First-principles data

Q: What does DFT-LDA give for the monoclinic ordered Ga$_{0.8}$Al$_{0.2}$P$_{0.6}$Sb$_{0.4}$ (010) surface [Cm] (6.1 Å thick film)?
A: The EA is 5.0 eV.

Q: What does HISS+SOC give for a sheet of HfTiSSe3 [Pm] (2 layers) (remark: doubtful: this k-mesh is coarse for a metal)?
A: The EA is 5.3 eV.